compound, space group, functional, remark, result
Ti3NbMoSi3, "P4mm, No. 99", SevenNet-l3i5 (machine-learned potential), without LO-TO splitting, ω_max(Γ) 361 cm⁻¹
LaZnSn2, "P4/nmm, No. 129", GGA-PBEsol, -, volume per atom 24.8 Å³ per atom
Mg2La2Pd, "I4/mmm, No. 139", HSE, without LO-TO splitting, ω_max(Γ) 211 cm⁻¹
AgGaI4, "I-4, No. 82", MACE-MPA-0 (machine-learned potential), -, Voigt–Reuss–Hill shear modulus 3.44 GPa; E_VRH 8.53 GPa; elastic modulus C11 7.82 GPa; elastic modulus C12 2.53 GPa; elastic modulus C13 5.14 GPa; elastic modulus C33 11.40 GPa